First-principles data

- YZr2Ga9 [P4/mmm], neutral vacant zirconium site, 24-atom cell, chemical potentials of the pure elements: DFT-LDA (remark: doubtful) defect formation energy 2.3 eV
- Ta2IrB2 [P4/mbm], neutral vacant iridium site, 30-atom cell, chemical potentials of the pure elements: PET-OMAD-S (machine-learned potential) defect formation energy 3.0 eV
- TaWMo14 [P4/mmm], neutral tantalum-on-molybdenum antisite (site 5 of 5), 32-atom cell, chemical potentials of the pure elements: HSE (remark: doubtful: it includes the strain energy of another functional's geometry) defect formation energy -0.5 eV
- Nb6FeSn2 [P31m], neutral tin-on-niobium antisite (14-fold site), 27-atom cell, chemical potentials of the pure elements: HSE (remark: doubtful: it includes the strain energy of another functional's geometry) defect formation energy 0.4 eV
- yttrium platinum borocarbide (YPt2B2C) [I4/mmm], neutral native carbon interstitial, 30-atom cell, chemical potentials of the pure elements: HSE (remark: doubtful: it includes the strain energy of another functional's geometry) defect formation energy 2.8 eV
- InGa2AlAs4 [C2/m], neutral copper interstitial, 32-atom cell, chemical potentials of the pure elements: MACE-MPA-0 (machine-learned potential) defect formation energy 0.1 eV
- Y10In3Sn3 [P-62m], neutral vacant indium site, 32-atom cell, chemical potentials of the pure elements: r²SCAN+rVV10 defect formation energy 2.7 eV
- In3Ga4As7 [P1], neutral gallium-on-indium antisite (site 1 of 3), 28-atom cell, chemical potentials of the pure elements: N12 (remark: doubtful: it includes the strain energy of another functional's geometry) defect formation energy -0.3 eV
- BaCaCu2Si2 [P-3m1], neutral native calcium interstitial, 24-atom cell, chemical potentials of the pure elements: r²SCAN (remark: doubtful: it includes the strain energy of another functional's geometry) defect formation energy 2.9 eV
- Ti6InBi [Amm2], neutral vacant titanium site (site 2 of 4), 32-atom cell, chemical potentials of the pure elements: HSE (remark: doubtful: it includes the strain energy of another functional's geometry) defect formation energy 1.3 eV
- K2AuSb [Cmcm], neutral gold-on-potassium antisite, 32-atom cell, chemical potentials of the pure elements: r²SCAN defect formation energy 1.0 eV
- TiNb5Al2C4 [P-3m1], neutral Nb-on-Ti antisite, 48-atom cell, from the pure elements: SevenNet-0 (machine-learned potential) defect formation energy 0.7 eV
- Pd2AuAgSn4 [P-3m1], neutral Au vacancy, 32-atom cell, from the pure elements: HSE (remark: doubtful: it includes the strain energy of another functional's geometry) defect formation energy 1.1 eV
- MgTa2S4 [Imm2], neutral S vacancy (4-fold site), 35-atom cell, from the pure elements: GGA-PBEsol defect formation energy 3.6 eV
- Mo2CoNi [I4/mmm], neutral Co-on-Mo antisite, 32-atom cell, from the pure elements: r²SCAN+rVV10 (remark: doubtful: it includes the strain energy of another functional's geometry) defect formation energy 0.5 eV
- ordered Sc7Hf0.5Ti0.5 [Amm2], neutral native hafnium interstitial, 32-atom cell, chemical potentials of the pure elements: WC (remark: doubtful: it includes the strain energy of another functional's geometry) defect formation energy 1.4 eV
- Nb5TiC6 [C2/m], neutral Nb vacancy (site 3 of 3), 36-atom cell, from the pure elements: PET-MAD-S 1.6 (machine-learned potential) defect formation energy 4.9 eV
- Pb2Ti4O9F2 [C2/m], neutral vacant lead site, 34-atom cell, chemical potentials of the pure elements: GGA-PBEsol (remark: doubtful: the cell isn't fully relaxed) defect formation energy 4.7 eV
- Ca2PtAuN [P4/mmm], neutral platinum-on-gold antisite, 30-atom cell, chemical potentials of the pure elements: HSE (remark: doubtful: it includes the strain energy of another functional's geometry) defect formation energy -0.2 eV
- B4P3Sb [Amm2], neutral native antimony interstitial, 64-atom cell, chemical potentials of the pure elements: SevenNet-l3i5+D3(BJ) (machine-learned potential) (remark: doubtful: a label or description may not fit the structure that was computed) defect formation energy 5.8 eV
- Li2MnZrSe4 [P2/m], neutral manganese-on-lithium antisite (site 1 of 2), 32-atom cell, chemical potentials of the pure elements: GGA-PBEsol (remark: not the ground state) defect formation energy 2.2 eV
- Hf2Sn2S5Se3 [Pm], neutral tin-on-sulfur antisite (site 2 of 5), 24-atom cell, chemical potentials of the pure elements: SevenNet-0 (machine-learned potential) (remark: doubtful: it includes the strain energy of another functional's geometry) defect formation energy 2.6 eV
- Ga5NPAs3 [Cm], neutral hydrogen interstitial, 30-atom cell, chemical potentials of the pure elements: r²SCAN defect formation energy -0.1 eV
- SrInBi2 [P4/mmm], neutral oxygen interstitial, 32-atom cell, chemical potentials of the pure elements: GAM (remark: doubtful: it includes the strain energy of another functional's geometry) defect formation energy -0.6 eV
- BaPd3Ga2 [P6/mmm], neutral vacant barium site, 36-atom cell, chemical potentials of the pure elements: rev-vdW-DF2 (remark: doubtful: it includes the strain energy of another functional's geometry) defect formation energy 2.2 eV
- InBiSe2 [R3m], neutral native bismuth interstitial, 28-atom cell, chemical potentials of the pure elements: WC (remark: doubtful: it includes the strain energy of another functional's geometry) defect formation energy 0.6 eV
- K3ZnF6 [I4/m], neutral native fluorine interstitial, 30-atom cell, chemical potentials of the pure elements: DFT-LDA (remark: doubtful: it includes the strain energy of another functional's geometry) defect formation energy -0.5 eV
- Ta2Fe3Sn [P63/mmc], neutral tantalum-on-tin antisite, 36-atom cell, chemical potentials of the pure elements: SevenNet-0 (machine-learned potential) defect formation energy -0.3 eV
- Mg15Mn [P-6m2], neutral vacant magnesium site (site 5 of 5), 48-atom simulation cell, Mg-rich chemical potentials: BLYP (remark: doubtful: it includes the strain energy of another functional's geometry) defect formation energy 0.5 eV
- Ti2FeCoSb2 [I-42d], neutral Fe-on-Co antisite, 24-atom cell, from the pure elements: rev-vdW-DF2 (remark: doubtful: it includes the strain energy of another functional's geometry) defect formation energy 0.8 eV
- SnGe2 [Pmm2], neutral vacant germanium site (site 4 of 8), 24-atom simulation cell, Sn-rich chemical potentials: HSE (remark: doubtful: it includes the strain energy of another functional's geometry) defect formation energy 2.6 eV
- GaAl4Sb5 [I-4], neutral Ga-on-Al antisite, 30-atom cell, from the pure elements: vdW-DF-cx (remark: doubtful: it includes the strain energy of another functional's geometry) defect formation energy 0.1 eV